Simulation summary

BEEF-vdW run on tetragonal CoRuLaB₂ (space group No. 119), (100) surface plane, thickness t = 9.4 Å (remark: doubtful: it includes the strain energy of another functional's geometry) finished: surface energy γ = 2.15 J/m2
PET-OMat-S (machine-learned potential) run on tetragonal Ni₂HfB₂ (space group No. 139), (100) surface plane, thickness t = 5.1 Å finished: surface energy γ = 2.75 J/m2
HSE06 run on rhombohedral PdFeLa₂O₆ (space group No. 148), Pt_Pd center, on 1 of 4 sublattice sites (remark: not the ground state; doubtful: the cells may differ in a second way, such as a distortion that only some of them made, so their differences needn't come from the stated change) finished: energy of substitution = -1.38 eV
r2SCAN+SOC run on PtAu (space group P63/mmc) finished: density of states N(E) averaged over approximately EF ± 0.4 eV = 0.598 states/eV per atom
HSE06 run on AlB2-type scandium diboride, F_B center, on 1 of 16 sublattice sites finished: energy of substitution = 0.30 eV
WC run on tetragonal Pt₂Fe (space group No. 139) finished: density of states N(E) averaged over approximately EF ± 0.2 eV = 0.788 states/eV per atom, avg. Fermi velocity vF = 4.785 10⁵ m/s, spin polarization near the Fermi level = -16.69 %, maximum local spin moment = 2.879 μ_B, orbital moment of the most magnetic element = 0.073 μ_B
HSE06 run on tetragonal PtFe₂Ta (space group No. 119), (100) surface plane, thickness t = 7.4 Å (remark: doubtful: it includes the strain energy of another functional's geometry) finished: surface energy γ = 2.42 J/m2
PBEsol+SOC run on MnFe2Co3 (space group Cmmm) finished: density of states N(E) averaged over approximately EF ± 0.2 eV = 1.242 states/eV per atom, maximum local spin moment = 2.520 μ_B, maximum absolute m_orb over all atomic sites = 0.077 μ_B
r²SCAN run on Ca3STe2 (space group P63/mmc), neutral Te-on-S antisite, 36-atom cell, from the pure elements finished: formation enthalpy = 0.75 eV
MACE-MPA-0 (machine-learned potential) run on tetragonal SnCu₂MgTe₄ (space group No. 121), Ga_Sn center, on 1 of 4 sublattice sites finished: energy of substitution = -0.30 eV
LDA run on rhombohedral Zn₆CdTe₇ (space group No. 160), neutral V_Zn center (site 5 of 6), 42-site supercell, all Δμ = 0 relative to the elemental phases (remark: doubtful: it includes the strain energy of another functional's geometry) finished: formation enthalpy = 2.32 eV
r²SCAN run on monoclinic Ga₂Zn₃Ag₂ (space group No. 12), (001) surface plane, thickness t = 19.6 Å finished: workfunction = 4.46 eV